Calculated properties

When a defect pair of a carbon substitutional on phosphorus and a phosphorus vacancy (C_P–V_P) in InP (charge +2, atom: P with 4 In at 2.49 to 2.61 Å, 4.2 Å from the defect) is calculated with HSE06 ΔSCF on r²SCAN geometries (remark: such values missed their lab check, which had only other elements; one k-point can split like atoms by about 0.3 eV), the P 2p XPS chemical shift relative to the defect-free host is 0.64 eV. We ran PBEsol ΔSCF on r²SCAN geometries on a defect pair of a cadmium substitutional on gallium and a silicon substitutional on gallium (Cd_Ga–Si_Ga) in GaP (charge 0, atom: P with 1 Si at 2.24 Å, 2 Ga at 2.37 Å and 1 Cd at 2.53 Å, 2.2 Å from the defect) (remark: such values missed their lab check, which had only other elements; one k-point can split like atoms by about 0.3 eV) and found that its P 2p XPS chemical shift relative to the defect-free host is 0.03 eV. When a defect pair of a phosphorus substitutional on silicon and a phosphorus substitutional on silicon (P_Si–P_Si) in HfSiO4 in I41/amd, #141 (charge 0, atom: P with 4 O at 1.54 to 1.55 Å, part of the defect) is calculated with PBEsol ΔSCF on r²SCAN geometries (remark: such values missed their lab check, which had only other elements), the ΔEB(P 2p) relative to P_Si (q = +1) is -0.28 eV. When a defect pair of a phosphorus substitutional on silicon and a zirconium vacancy (P_Si–V_Zr) in zircon (ZrSiO4) (charge -1, atom: P with 4 O at 1.50 to 1.57 Å, part of the defect) is calculated with r²SCAN ΔSCF (remark: such values missed their lab check, which had only other elements), the ΔEB(P 2p) relative to P_Si (q = +1) is -1.10 eV, the initial-state term of ΔEB(P 2p) (reference: P on the Si site, defect charge +1) is -1.10 eV and the final-state relaxation contribution to the P 2p BE shift (reference: P on the Si sublattice at charge +1) is 0.00 eV. We ran PBEsol ΔSCF on r²SCAN geometries on a defect pair of a hafnium substitutional on silicon and a phosphorus substitutional on silicon (Hf_Si–P_Si) in β-Si3N4 in P63/m, #176 (charge +1, atom: P with 4 N at 1.60 to 1.66 Å, part of the defect) (remark: such values missed their lab check, which had only other elements) and found that its ΔEB(P 2p) relative to P_Si (q = +1) is -0.23 eV. We ran PBEsol ΔSCF on r²SCAN geometries on a defect pair of a gallium substitutional on silicon and a phosphorus substitutional on carbon (Ga_Si–P_C) in 4H-SiC in P63mc, #186 (4H polytype, charge 0, on the C site with 4 Si at 1.89 Å and the Si site with 4 C at 1.89 to 1.90 Å, atom: P with 3 Si at 2.12 to 2.13 Å and 1 Ga at 2.20 Å, part of the defect) (remark: such values missed their lab check, which had only other elements) and found that its ΔEB(P 2p) relative to P_Si (q = +1) is -3.60 eV.